rock-salt LaS(110) surface, LaS termination above LaS; r2SCAN+rVV10; workfunction 2.14 eV [lab value: LaS (phase not stated): work function 4.15 eV (1700 K, thermionic emission)]
ScTiCu4(110) surface (P4/mmm), ScTiCu4 termination above ScTiCu4; DFT-r2SCAN; workfunction 4.23 eV
Ir5Sn7 (I4mm), (110) surface, ending in 2 Ir over Sn; DFT-r2SCAN; workfunction 4.76 eV
NdIrSi(111) surface (P213), 3 Si termination above Ir; DFT-r2SCAN; workfunction 4.52 eV
TiW3(011) surface (Immm), Ti termination above W; DFT-r2SCAN; workfunction 3.35 eV
Ti2VIr(100) surface (Ama2), TiVIr termination above Ti; DFT-r2SCAN; workfunction 4.46 eV
TbFe2Si2(101) surface (I4/mmm), half a plane of Tb termination above Fe; DFT-r2SCAN; workfunction 3.21 eV
LiRh(10-11) surface (P-6m2), Rh termination above Li; DFT-r2SCAN; workfunction 4.21 eV
strontium-intercalated graphite (SrC6), (0001) surface, 6 C termination above Sr; DFT-r2SCAN; workfunction 3.56 eV
Sc3Ir4Al(011) surface (Pmmm), half a plane of ScIr termination above IrAl; DFT-r2SCAN; workfunction 3.47 eV
BaPt4Ge12(211) surface (Im-3), Ge termination above Pt (out of Pt2Ge2), Ge, Ge and Ge; DFT-r2SCAN; workfunction 4.15 eV
Ti6Sn2P(11-20) surface (P-62m), 2 Ti termination above Sn2P; DFT-r2SCAN; workfunction 3.69 eV
TaH2(100) surface (Fm-3m), Ta termination above 2 H; DFT-r2SCAN; workfunction 4.63 eV
YCuSi(0001) surface (P63/mmc), half a plane of Y termination above CuSi; DFT-r2SCAN; workfunction 2.05 eV
Y4PtS2(100) surface (Cmcm), Y4PtS2 termination above Y4PtS2; DFT-r2SCAN; workfunction 3.14 eV
SrPt2Sb2(101) surface (P4/nmm), half a plane of Sr termination above half a plane of Sr and PtSb; DFT-r2SCAN; workfunction 2.94 eV
LaNiZn (P-62m), (10-10) surface, ending in half a plane of Zn over Ni; DFT-r2SCAN; workfunction 3.42 eV
Hf5N2 (C2/c), (331) surface, ending in Hf5N2 over Hf5N2; DFT-r2SCAN; workfunction 3.26 eV
FePd3(101) surface (I4/mmm), half a plane of Fe termination above Pd; DFT-r2SCAN; workfunction 4.36 eV
V4O7 (P-1), (134) surface, ending in 3 O (out of 7 O) over half a plane of V, 4 O (out of 7 O) and 7 O; DFT-r2SCAN; workfunction 4.47 eV
LaAg3Al2(10-10) surface (P6/mmm), Al termination above 2 Ag; DFT-r2SCAN; workfunction 4.31 eV
1H-CaAlSi(0001) surface, Ca termination above AlSi; DFT-r2SCAN; workfunction 3.14 eV
SrSnP (P4/nmm), (100) surface, ending in half a plane of SrSnP over SrSnP; r2SCAN+rVV10; workfunction 3.53 eV
YCo3B2 (P6/mmm), (11-20) surface, ending in 2 Co over YCoB2; DFT-r2SCAN; workfunction 4.21 eV